First-principles data

[DFT-r2SCAN] A-La₂O₃, +1.5% [1-100] uniaxial strain: average transverse strain = -0.614 %
[DFT-r2SCAN] NaLi₃Sr₂Se₄ in Cm: computed Eg = 3.49 eV
[DFT-PBEsol] Al₄GaAs₅ in Imm2: static dielectric constant ε0 = 12.2
[DFT-HSE06] Hf₂Ni₂Sn in Cmmm (remark: without LO-TO splitting): highest-frequency Γ mode without LO–TO splitting = 259 cm-1
[SevenNet-0 (machine-learned potential)] GaNbO₄ in F-43m: frequency of the lowest Γ-point optical mode (negative values denote imaginary frequencies) = 44.67 cm-1
[BEEF-vdW] SrCO₃ in R3m: bulk modulus B = 47 GPa; vs expt.: SrCO3 (strontianite, Pnma): bulk modulus 58 GPa (diamond-anvil direct volume measurement)
[DFT-r2SCAN] Cu₂CoIrS₄ in Pm: mass density = 6.110 g/cm^3, average nearest-neighbour interatomic distance = 2.186 angstrom, unit-cell edge length a = 6.012 angstrom, cell parameter along the b axis = 3.476 angstrom, cell parameter along the c axis = 6.888 angstrom, average bond length from Ir to its 6 closest atoms = 2.357 angstrom
[DFT-HSE06] VCoSi in F-43m: bulk modulus B = 220 GPa
[r²SCAN+rVV10] La4NiGa3 in Pmm2: average DOS within approximately ±0.2 eV of the Fermi level = 0.859 states/eV per atom
[DFT-r2SCAN] Al3ZnIn2 in P4/mmm (remark: doubtful): average DOS within approximately ±0.2 eV of the Fermi level = 0.364 states/eV per atom
[DFT-HSE06] AgMn₂InTe₄ in I-42m, +0.75% (001) biaxial strain: net magnetic moment μ = 0.00 μB per atom
[DFT-r2SCAN] CdZnHg₂STe₃ in Amm2, -2.4% biaxial (001) strain at constant perpendicular cell length: strain energy = 11.80 meV per atom, average of the two in-plane principal stresses (tension taken as positive) = -2.674 GPa
[mBJ] H4PbNCl3 in R3, at 4 GPa: computed Eg^dir = 3.671 eV
[DFT-r2SCAN] Sr2CP2BrI in Cm: avg. 1NN shell distance (P site) = 1.639 angstrom
[DFT-r2SCAN] Ag2In2SnSb in P-4m2: formation enthalpy = 0.03 eV atom⁻¹
[DFT (LDA)] anti-CdI2-type Ti₂O, -1% [1-100] uniaxial strain: computed Eg = 0.00 eV
[BEEF-vdW] HfZrTiSe6 in P312, at 1.5 GPa (remark: doubtful: the gap is so narrow that the bands may be crossed or inverted): computed Eg = 0.03 eV
[HSE12] Pd₂CuSn₄ in R-3m, -1.6% (10-10) biaxial strain: computed Eg = 0.00 eV
[DFT-HSE06] kesterite Cu₂ZnSnS₄: computed Eg = 1.31 eV
[EAM (force field)] MgPd₅ in Cmmm, +2.4% biaxial (001) strain at constant perpendicular cell length: frequency of the lowest Γ-point optical mode (negative values denote imaginary frequencies) = 71.11 cm-1
[DFT-r2SCAN] K2CdTe2 in Ibam: average volume per atom = 38.5 Å3/atom
[DFT-r2SCAN] BaLiCuSi in R3m: room-temperature resistivity = 37.9 μΩ cm
[HISS] CuScSe2 in P4/mmm: average DOS within approximately ±0.2 eV of the Fermi level = 0.200 states/eV per atom, Fermi velocity averaged over the Fermi surface = 4.860 10⁵ m/s
[DFT (LDA)] H₄GeNCl₃ in R3: computed Eg = 1.69 eV
[PET-OMat-S+D3(BJ) (machine-learned potential)] CaCdSe2 in R-3m: modulus of rigidity (Hill average) = 27.23 GPa, VRH Young's modulus = 70.53 GPa, elastic modulus C11 = 96.76 GPa, elastic modulus C12 = 38.44 GPa, elastic modulus C13 = 40.34 GPa, elastic modulus C33 = 85.37 GPa
[SevenNet-l3i5 (machine-learned potential)] MgZn₂Hg₃Se₄Te₂ in Cm: shear sound speed (polycrystalline) = 1.504 km s⁻¹, θD from elastic constants = 162.6 K
[AM05] Hf₅FeS₆ in P-31m (remark: not the ground state): net magnetic moment μ = 0.30 μB per atom
[PET-OMat-S (machine-learned potential)] Heusler Co₂MnGa in Fm-3m, -1% (111) biaxial strain: average volume per atom = 11.4 Å3/atom
[DFT-PBEsol] W₄Nb₃ in R3m: computed Eg = 0.00 eV
[DFT (LDA)] half-Heusler HfPtGe in F-43m, +3.6% strain along [001], no Poisson relaxation: frequency of the lowest Γ-point optical mode (negative values denote imaginary frequencies) = 156.8 cm-1
[DFT-PBEsol] RbLiS in P4/nmm: bulk modulus B = 27 GPa
[MS1] Ba2TiSnO6 in Fm-3m, at 3 GPa: computed Eg = 3.38 eV